Simulation summary

transition-state theory on RPBE//r²SCAN+rVV10 run on α-cristobalite SiO2(101) with 4.9 single silanols per nm², reaction O-Mn(iPr-amd)* + N2H4 → O-Mn(NHNH2)* + HiPr-amd (co-reactant's ligand exchange; following O-H* + Mn(iPr-amd)2 → O-Mn(iPr-amd)* + HiPr-amd; the grafted Mn is bonded to one O and one OH of the surface; iPr-amd = N,N'-diisopropylacetamidinato), 1.63 nm² cell (remark: r2SCAN+rVV10 missed its lab check on barriers; a barrierless path may exist; a lower path may exist; the products lie above the transition state) finished: base-10 logarithm of the rate constant (s⁻¹) at 400 °C, with the adsorbed state as the initial state = 10.5